compound	symmetry	case	functional	computed E_gap [eV]	lab value
Ca2PbBr6	C2/m	+2.4% biaxial strain in the (001) plane, other dimensions held	GW (G0W0@PBE)	4.99	-
C2H6Zn	P21/c	-	DFT-LDA	4.24	-
LaTi2Ir2	I4/mmm	-	TM	0.00	-
NaZnCdGaO4	I-4	-	r2SCANh+SOC	2.54	-
Sc3AlN4	Cmmm	-	GGA-PBEsol	0.17	-
Al2 Cu2 Hf1 Zn2 Zr1	P-4m2	-	rev-vdW-DF2	0.00	-
Al1 N4 Sc2 Y1	Cmmm	biaxial ε∥ = +1.2%, (010) plane	HSE06 hybrid DFT	1.26	-
ordered Mg0.5Zn0.5Rh	Fm-3m	in the MgRh2Si lattice	r2SCAN+SOC	0.00	-
2H-ZnSe	-	biaxial ε∥ = -1.5%, (10-10) plane	HISS	2.96	unstrained ZnSe (wurtzite, P63mc): band gap 2.8 eV (300 K, direct)
Ga1 In1 N2 Ti6	Fm-3m	-	HISS	0.00	-
Al4 Cr1	Im-3m	-	HISS	0.22	-
Ba3 In2 P4	C2/c	-	DD-r2SCANH	2.06	-
rock-salt ZnO	-	under uniaxial strain of +1.5% in the [001] direction	HSE06 hybrid DFT	2.57	unstrained ZnO (wurtzite, P63mc): band gap 3.37 eV
MgZn7O8	P3m1	-	DFT-LDA	1.31	-
Bi2 La2 Lu1 P1 Sb1 Y1	Pm	-	r2SCAN meta-GGA	0.00	-
Au1 Pd1 Y2	Fm-3m	in the Y2RhPd lattice	HSEsol	0.00	-
Pb2MgSSe2	Imm2	-	r2SCAN meta-GGA	0.83	-
Ag1 Cu1 In2 S2 Se2	P1	-	M05-2X	3.57	-
Al2 Ga1 P2 Sb1	I-4m2	-	DD-r2SCANH	1.75	-
Ti2HfNi	P4/mmm	-	r2SCAN meta-GGA	0.00	-
NbAl5	P6322	-	HSE06 hybrid DFT	0.00	-
Ir5Ni	P4/mmm	+2% biaxial strain in the (110) plane, other dimensions held	HSE06 hybrid DFT	0.00	-
As1 F4 K1	C2	-	GGA-PBEsol	4.73	-
ordered PbSe0.25Te0.75	R-3m	-	TASK	1.63	-